DFT results

thermal (plasma-free) ALD of Mo on Mo(110), Mo(C6H6)(CO)3 + NH3 chemistry, doses: 10 Pa for 2 s then 100 Pa for 10 s, with 5 s purges by a mean-field microkinetic model on RPBE//rev-vdW-DF2 (worse than guessing on published processes) (remark: this model missed its lab check; the model has no sink for the precursor's carbon, so any that stays limits growth; unlimited, CVD-like growth from an endless supply of gas, with solid C favoured) -> net Mo growth per cycle at 100 °C 0.43 atoms/nm²